Simulation summary

Mn$_{11}$Pd$_{21}$ (space group P4/mmm, #123) by DFT (r2SCAN) -> formation energy per atom -0.44 eV per atom
BiAlO$_{3}$ (space group Pna2$_{1}$, #33) by DFT (r2SCAN) -> formation energy per atom -2.22 eV per atom
Nb$_{2}$O$_{5}$ (space group C222$_{1}$, #20) by r2SCAN+rVV10 -> formation energy per atom -2.91 eV per atom [measured: Nb2O5 (phase not stated): formation enthalpy = -462.96 kcal/mol (298 K)]
K$_{2}$Na$_{2}$VMo$_{3}$O$_{12}$ (space group P4mm, #99) by DFT (r2SCAN) -> formation energy per atom -2.25 eV per atom
ordered In$_{0.5}$Al$_{0.5}$Bi (space group P3, #143) by r2SCAN+rVV10 -> formation energy per atom 0.02 eV per atom
BiFeO3 (space group P4mm) by r2SCAN+U -> formation energy per atom -1.52 eV per atom
V$_{2}$Pd$_{7}$Te$_{2}$ (space group Amm2, #38) by DFT-PBEsol -> formation energy per atom -0.28 eV per atom
Co$_{2}$ZrSe$_{3}$ (space group P2$_{1}$/m, #11) by r2SCAN+rVV10 -> formation energy per atom -0.82 eV per atom
CoRh$_{2}$Te$_{4}$ (space group Fd$\bar{3}$m, #227) by DFT (r2SCAN) -> formation energy per atom -0.34 eV per atom
Ni$_{3}$PtO$_{5}$ (space group C2/m, #12) by r2SCAN+U -> formation energy per atom -0.98 eV per atom
CaB$_{2}$TeO$_{6}$ (space group P1, #1) by DFT (r2SCAN) -> formation energy per atom -2.30 eV per atom
Sc2HfN (space group R-3m) by DFT (r2SCAN) -> formation energy per atom -0.99 eV per atom
Pb$_{2}$ZrO$_{5}$ (space group P2$_{1}$/c, #14) by r2SCAN+rVV10 -> formation energy per atom -2.09 eV per atom
Re2RuZn2P3 (space group P2/m) by r2SCAN+rVV10 -> formation energy per atom -0.31 eV per atom
MnBe3 (space group Pmm2) by DFT (r2SCAN) -> formation energy per atom -0.17 eV per atom
KAuTe (space group Pmma, #51) by r2SCAN+rVV10 -> formation energy per atom -0.72 eV per atom